We ran ωB97X-D3(BJ) on gaseous RhCp(CO)(PH3)⁻ (doublet, anion of: carbonyl(cyclopentadienyl)(phosphine)rhodium) and found that its ZPVE is 3.169 eV.

We ran r2SCAN meta-GGA on an O atom (bonded to 1 In, 1 Ga and 2 Zn; 2.96 Å from the defect) at interstitial H (charge +1; as a hydroxyl; nearest metals Zn at 2.5 Å, In at 2.7 Å, Zn at 2.8 Å, Ga at 3.0 Å and Zn at 3.0 Å) in a-In–Ga–Zn–O with cation ratio In:Ga:Zn = 1:3:2 (remark: such values missed their lab check; a learned potential made the glass) and found that its oxygen-17 quadrupolar coupling C_Q is -4.42 MHz and its electric field gradient asymmetry parameter is 0.63.

We ran HISS on Cl interstitial in amorphous In-Ga-Zn-O (In:Ga:Zn = 1:2:1) (at a site where it rests at charge -1 as a chloride ion, with Cl bonded to In at 2.57 Å, In at 2.82 Å, Fermi level at the conduction band minimum, against ½Cl2) (remark: a learned potential made the glass; not checked against measurements; one site in one model) and found that its formation energy of the defect in the -1 charge state is -1.52 eV.

When Al migration by the vacancy mechanism in W (Im-3m) (path: the lowest for long-range travel, on W's site, paired with a vacancy of W) is calculated with r2SCAN meta-GGA (remark: the same calculation in PBEsol missed its lab check), the ΔV_m (> 0 if the migration barrier rises under compression) is 1.0 Å^3, the strain derivative of the migration barrier for biaxial strain in the (110) plane (tensile positive), minimum over orientations is -83 meV/%, the highest slope of migration energy vs. tensile biaxial strain in the (110) plane among hop orientations is 45 meV/%, the min. dE_m/dε over orientations (uniaxial stress ∥ [100], tensile ε > 0) is -13 meV/% and the largest (most positive) strain coefficient of the migration energy among orientations, under uniaxial tension along [100] is -3 meV/%.

We ran ωB97M-V/C-PCM//B3LYP-D4 on the Si–O bond-breaking reaction with two HF in aqueous etching of SiO2, modeled by the Si(OH)F2-OSiH3 cluster (3 further explicit waters, etchant at 1 mol/L, its parts already together, associative path) (remark: this method missed its lab check; in ωB97M-V/SMD it lies below a neighboring minimum, so is no barrier from that side) and found that its Gibbs energy ΔG of transition state 3 (involving 4 hydrogen transfers) at 25 °C referenced to the reactants at infinite separation is 35.7 kJ mol⁻¹ and its G(TS5) − G(separated reactants) for H transfer at 25 °C is 8.6 kJ mol⁻¹.

When fluorine substituting for oxygen in amorphous indium zinc oxide with In:Zn = 1:2 (at an O site originally bonded to Zn at 1.95 Å, Zn at 1.98 Å, In at 2.17 Å, In at 2.28 Å) is calculated with r2SCAN meta-GGA (remark: a learned potential made the glass; not checked against measurements; one site in one model), the incorporation energy of ½F2 into the O vacancy (initial charge 0, final charge +1, Fermi energy at the CBM, negative if exothermic) is -5.19 eV and the incorporation energy of ½F2 into the O vacancy (initial charge +2, final charge +1, Fermi energy at the CBM, negative if exothermic) is -3.00 eV.

When a single gas-phase pair of neutral V and Y atoms (lowest electronic state found, spin-unrestricted) is calculated with scalar-relativistic LDA (remark: unlike r2SCAN's), the 2M_S at R = 1.2 Å is 2, the 2M_S at R = 1.3 Å is 2, the 2M_S at R = 1.4 Å is 2, the 2M_S at R = 1.5 Å is 2 and the 2M_S at R = 1.6 Å is 2.

We ran HSE06 on r²SCAN geometries on a Ga atom (bonded to 5 O; 3.19 Å from the defect) at an O vacancy holding two H (charge +2; as one H on metal and a hydroxyl; the missing O was bonded to 2 Ga and 2 Zn; nearest metals Ga at 1.8 Å, Zn at 2.2 Å, Ga at 2.3 Å, Zn at 2.5 Å and Ga at 3.2 Å) in amorphous gallium-zinc oxide (5:1 Ga:Zn) (remark: such values missed their lab check; a learned potential made the glass) and found that its ⁷¹Ga quadrupole coupling C_Q (eQV_zz/h) is -20.0 MHz.

When AlCl2F on the Al-terminated (110) surface of Al3Ta is calculated with RPBE//rev-vdW-DF2 (remark: the same calculation in rev-vdW-DF2 missed its lab check on binding energies), the harmonic Gibbs free energy of adsorption at 10 Pa and 200 °C is -0.30 eV, the harmonic Gibbs free energy of adsorption at 10 Pa and 300 °C is -0.03 eV and the harmonic Gibbs free energy of adsorption at 10 Pa and 400 °C is 0.23 eV.

We ran r²SCAN-D4/SMD//B3LYP-D4 with 12 explicit outer waters on [Mg(H2O)6]²⁺(aq) + NH3(aq) ⇌ [Mg(NH3)(H2O)5]²⁺(aq) + H2O (remark: the same calculation in ωB97M-V/SMD missed its lab check; the method's mean absolute error on like measurements is 1.9 log units) and found that its log10 of the stability constant at 25 °C is 1.5.

We ran PBE0-D3(BJ)//ωB97X-D3(BJ) on the gas-phase dissociative electron attachment e⁻ + Mo(NtBu)Br2 → Mo(NtBu)Br + Br⁻ (remark: not checked against measurements) and found that its minimum energy thermochemically required for the reaction at 0 K is 0.37 eV.

When the reaction Al(NMe2)2* + F* + Ga(NMe2)3(g) → Al(NMe2)3* + GaF(NMe2)2(g) at a top Al atom (originally bonded to 2 O and 2 F) on am-Al2O3 with 7.2 F per nm² of surface (1.11 nm² cell) is calculated with RPBE//r²SCAN+rVV10 (remark: not checked against measurements; a state may be metastable; one patch of a glass that a learned potential made; the surface is metastable, as it has a lower form), the reaction energy of ligand uptake is 1.04 eV.

When intermetallic CaPb3 (Pm-3m) (r2SCAN structure) is calculated with r²SCAN + Boltzmann transport with a constant mean free path (remark: this method missed its lab check; the lattice has imaginary phonons at 295 K in one or more functionals), the apparent carrier conc. n_Hall at 295 K (from magnitude of avg. R_H) is 0.261 ×10²² cm⁻³ and the 295 K Hall mobility per nm of MFP is 10.3 cm²/Vs.

When the reaction O-H* + HfCp2Cl2 → O-Hf(C5H5)2Cl* + HCl (HfCp2Cl2 = dichlorobis(cyclopentadienyl)hafnium) on non-crystalline Ta2O5 with 4.7 surface OH groups per square nanometer (1.27 nm² cell, gas at 10 Pa) is calculated with transition-state theory on r²SCAN+rVV10 (remark: this method missed its lab check on sticking probabilities; one patch of a glass that a learned potential made; the slab has a lower form; with estimated vibrations), the Arrhenius activation energy E_a with the adsorbed state as initial state, T = 250 °C is 0.60 eV, the log10 of the pre-exponential factor for the reaction from the adsorbed state in s⁻¹ at 250 °C is 11.5, the decadic logarithm of the rate coefficient in s⁻¹ for reaction out of the adsorbed state at 250 °C is 5.7, the decadic logarithm of the reverse reaction rate constant, k in s⁻¹, at 250 °C is 11.2 and the log10 of the reaction probability at 250 °C is -0.1.

We ran a collision-limit estimate on ωB97M-V//PBE0-D3(BJ) on the gas-phase reaction AlH2(NHtBu) → AlH2 + NHtBu (remark: not checked against measurements) and found that its log10 k_∞ (s⁻¹), upper bound, 200 °C is -28.8, its log10 k_∞ (s⁻¹), upper bound, 300 °C is -20.5 and its log10 k_∞ (s⁻¹), upper bound, 400 °C is -14.6.

We ran r²SCAN+rVV10 on a surface O atom (bonded to Si, and to Hf of the adsorbate; 0.4 Å below the adsorbate-free surface's top heavy atom) beside the adsorbed product of the step Hf-O-H* + AlMe3 → Hf-O-AlMe2* + CH4 (earlier: HfCl4 binds at O-H and loses Cl as HCl, then H2O replaces the grafted group's Cl with OH, releasing HCl (three times)) on α-cristobalite SiO2(101) with 4.9 single silanols per nm² (coverage 0.61 per nm²) (remark: the product may have lower forms) and found that its O–Si bond length is 1.61 angstrom and its O(surface)-Hf(adsorbate) bond distance is 1.93 angstrom.